{"formula": "Mg3ZnS4", "sg": "P3m1", "case": "(11-21) surface", "xc": "r²SCAN", "surface energy γ [J/m^2]": 0.75}
{"formula": "L10 CuAu", "sg": "P4/mmm", "case": "(101) surface", "xc": "r2SCAN+rVV10", "surface energy γ [J/m^2]": 1.45}
{"formula": "(011) BaPdIn surface", "sg": "Pbcm, no. 57", "xc": "r²SCAN", "surface energy γ [J/m^2]": 0.57}
{"formula": "HfIrCu", "sg": "Cmcm", "case": "(001) surface", "xc": "r²SCAN", "surface energy γ [J/m^2]": 2.17}
{"formula": "(401) Ba₂Ti₆O₁₃ surface", "sg": "C2/m, no. 12", "xc": "r²SCAN", "surface energy γ [J/m^2]": 0.91}
{"formula": "Nd2ScSi2", "sg": "P4/mbm", "case": "(001) surface", "xc": "r²SCAN", "surface energy γ [J/m^2]": 1.45}
{"formula": "Ta4AlC3", "sg": "P63/mmc", "case": "(0001) surface", "xc": "PBEsol", "surface energy γ [J/m^2]": 2.43}
{"formula": "(213̄1) Ho₃CrO₆ surface", "sg": "R3̄, no. 148", "xc": "r2SCAN+U", "surface energy γ [J/m^2]": 1.46}
{"formula": "(101̄1) La₆Ir₂Cu surface", "sg": "P3̄1m, no. 162", "xc": "PBEsol", "surface energy γ [J/m^2]": 0.75}
{"formula": "Gd2Zr2O7", "sg": "Fd-3m", "case": "(331) surface", "xc": "r²SCAN", "surface energy γ [J/m^2]": 1.23}
{"formula": "(103) SrIrAl₄Si₂ surface", "sg": "P4/mmm, no. 123", "xc": "r²SCAN", "surface energy γ [J/m^2]": 1.15}
{"formula": "(112) MgPtAl₂ surface", "sg": "Cmcm, no. 63", "xc": "r²SCAN", "surface energy γ [J/m^2]": 1.29}